| compound | space group | case | functional | surface energy γ [J/m²] |
|---|---|---|---|---|
| AuO | C2/c | (100) surface, ending in half a plane of Au over O | r²SCAN | 1.3 |
| AgB4O6F | C2, monoclinic | (001)-oriented surface, outermost layer O, subsurface BO | r²SCAN | 0.1 |